Simulation summary

r2SCAN gives Mg on Hf's site next to a vacancy of O in HfZrO4 (Pc) (an ordered alloy) a metastable transition level above valence band (+1/0) of 0.04 eV and a metastable transition level above valence band (-3/-4) of 4.60 eV.

HSE06 predicts that the vacancy-N pair (V(O)–N(O)) in bixbyite In2O3 (Ia-3, #206) (remark: the host may rearrange around N_O–v_O(+4)) has a metastable transition level above valence band (+5/+4) of 0.31 eV, a metastable transition level below conduction band (+5/+4) of 2.30 eV, a metastable transition level above valence band (+4/+3) of 1.01 eV and a metastable transition level below conduction band (+4/+3) of 1.59 eV.

r2SCAN predicts that Li on Zn's site next to a vacancy of In in InGaZnO4 (P2/m) (an ordered alloy) (remark: Li_Zn–v_In can rearrange into a lower defect) has a metastable transition level above valence band (-2/-3) of 0.63 eV.

HSE06 predicts that the N-In pair (N(O)–In(Hf)) in baddeleyite-type HfO2 has a metastable transition level above valence band (0/-1) of 2.06 eV, a metastable transition level below conduction band (0/-1) of 3.62 eV, a metastable transition level above valence band (-1/-2) of 2.00 eV and a metastable transition level below conduction band (-1/-2) of 3.69 eV.

r2SCAN predicts that the Ga-Ca pair (Ga(i)–Ca(Ga)) in wurtzite GaN has a metastable transition level above valence band (+1/0) of 2.12 eV.

r2SCAN predicts that C on Si's site next to interstitial F in zinc-blende SiGe (F-43m) (an ordered alloy) (remark: the host may rearrange around C_Si–F_i(0); C_Si–F_i(-1) can rearrange into a lower defect) has a metastable transition level above valence band (0/-1) of 0.29 eV.

HSE06 gives F on the O site (F(O)) in wurtzite BeO (P63mc, #186) a metastable transition level above valence band (+1/0) of 8.22 eV, a metastable transition level below conduction band (+1/0) of 1.35 eV, a metastable transition level above valence band (0/-1) of 7.39 eV, a metastable transition level below conduction band (0/-1) of 2.19 eV, a metastable transition level above valence band (-1/-2) of 9.42 eV and a metastable transition level below conduction band (-1/-2) of 0.15 eV.

r2SCAN gives the H-Zr pair (H(i)–Zr(La)) in hexagonal La2O3 a metastable transition level above valence band (+2/+1) of 3.67 eV, a metastable transition level above valence band (+1/0) of 1.50 eV, a metastable transition level above valence band (0/-1) of 4.09 eV and a metastable transition level above valence band (-1/-2) of 4.07 eV.

HSE06 gives Na on Zn's site next to a vacancy of Zn in wurtzite ZnO (P63mc) a metastable transition level above valence band (-1/-2) of 1.22 eV and a metastable transition level below conduction band (-1/-2) of 1.32 eV.

r2SCAN predicts that the Cl-Sb pair (Cl(i)–Sb(Si)) in diamond cubic Si (remark: Sb_Si–Cl_i(+2) is lower with its parts further apart) has a metastable transition level above valence band (+2/+1) of 0.42 eV.

HSE06 predicts that F on O's site next to interstitial H in cubic Y2O3 (Ia-3) has a metastable transition level above valence band (+2/+1) of 4.90 eV, a metastable transition level below conduction band (+2/+1) of 0.76 eV, a metastable transition level above valence band (+1/0) of 1.41 eV and a metastable transition level below conduction band (+1/0) of 4.25 eV.

HSE06 predicts that the H-C pair (H(i)–C(N)) in hexagonal BN (remark: C_N–H_i(-2) is lower with its parts further apart) has a metastable transition level above valence band (-1/-2) of 4.20 eV and a metastable transition level below conduction band (-1/-2) of 1.35 eV.